LaLuCCl2 in P3m1 by r2SCAN+D4 → density 5.67 g/cm³, energy above competing phases 143 meV/atom
NBrO₂F₆ in Cmmm, orthorhombic by a learned potential, harmonic, on a structure that the potential relaxed and DFT didn't → lowest optical phonon at Γ (negative if imaginary) by a learned potential -17 cm⁻¹, highest phonon at Γ without the LO shift by a learned potential 2441 cm⁻¹, lowest phonon among the waves that double the cell (negative if imaginary) by a learned potential -39 cm⁻¹, most imaginary phonon (negative, or 0 if there is none) by a learned potential -39 cm⁻¹, top of the phonon spectrum by a learned potential 2459 cm⁻¹
NbOF3 in Fmmm by the Bethe-Salpeter equation (on r2SCAN's bands) → binding energy of the lowest singlet exciton by the Bethe-Salpeter equation 1.402 eV, height of the first bright exciton above the lowest singlet 0.000 meV, total oscillator strength of the first bright exciton 3.22 per nm³, best-polarised oscillator strength of the first bright exciton 9.6 per nm³, height of the lowest singlet exciton above the lowest triplet 139.7 meV
germanium monotelluride (GeTe) in Imm2, orthorhombic by r2SCAN with independent particles and optB86b-vdW's gap, where absorption reaches 1 per μm (remark: by direct transitions alone, 0.25 eV above the indirect gap) → photon energy at which absorption reaches 1 per μm 0.73 eV